DFT results

PBEsol gives SnGe (Imm2) (remark: doubtful) a density of states within about 0.2 eV of the Fermi level of 0.059 states/eV per atom.

PBE gives the (100) surface of FeCl2 (P42/mnm) (14.8 Å film) (remark: not the ground state; doubtful) a density of states within about 0.2 eV of the Fermi level of 0.995 states/eV per atom.

LDA predicts that the (100) surface of Mn2Au5 (C2/m) (13.5 Å film) has a density of states within about 0.2 eV of the Fermi level of 0.420 states/eV per atom, a spin polarisation near the Fermi level of -30.62 % and a largest spin moment on one atom of 4.105 μB.

r2SCAN predicts that a TiCd(100) slab (P4/nmm) (8.6 Å thick film) has a density of states within about 0.2 eV of the Fermi level of 0.933 states/eV per atom.

PBEsol predicts that an ordered Zr0.5Ti0.5N(11-20) slab (R-3m) (9.3 Å thick film) (remark: doubtful) has a density of states within about 0.2 eV of the Fermi level of 0.348 states/eV per atom.

PBEsol gives an indium bismuthide(100) slab (P4/nmm) (7.3 Å thick film) (remark: doubtful) a density of states within about 0.2 eV of the Fermi level of 0.529 states/eV per atom.

PBEsol gives the (100) surface of CoNiSi2 (Pmn21) (6.3 Å film) a density of states within about 0.2 eV of the Fermi level of 0.508 states/eV per atom.

BLYP gives an ordered PtGe0.5Si0.5(010) slab (P2_1/m) (5.5 Å thick film) a density of states within about 0.2 eV of the Fermi level of 0.475 states/eV per atom.

PBE predicts that Ca2PtZn (Amm2) has a density of states within about 0.2 eV of the Fermi level of 0.567 states/eV per atom, a mean Fermi velocity of 4.848 10⁵ m/s, a shear modulus (Hill average) of 20.75 GPa, a Young's modulus (Hill average) of 53.99 GPa, a Poisson's ratio (Hill average) of 0.301 and a longitudinal speed of sound in a polycrystal of 3.578 km/s.

rev-vdW-DF2 gives the (100) surface of WMoN2 (Imm2) (7.1 Å film) a density of states within about 0.2 eV of the Fermi level of 0.638 states/eV per atom.

PBEsol predicts that a C49 titanium disilicide(100) slab (5.3 Å thick film) has a density of states within about 0.2 eV of the Fermi level of 0.846 states/eV per atom.

LDA predicts that In2GaTe4 (P3m1) has a density of states within about 0.2 eV of the Fermi level of 0.447 states/eV per atom.

PBE gives a Nb3TiO8(010) slab (Cmmm) (10.4 Å thick film) a density of states within about 0.2 eV of the Fermi level of 0.593 states/eV per atom.

PBE predicts that a (101) film of CoSn2 (about 8 Å thick) has a density of states within about 0.2 eV of the Fermi level of 0.684 states/eV per atom.

PBE predicts that MgIn3 (Pm-3m) has a density of states within about 0.2 eV of the Fermi level of 0.418 states/eV per atom and a mean Fermi velocity of 12.29 10⁵ m/s.

PBEsol predicts that a 2D sheet of HfSeTe (P3m1) (1L nanosheet) has a density of states within about 0.2 eV of the Fermi level of 0.187 states/eV per atom.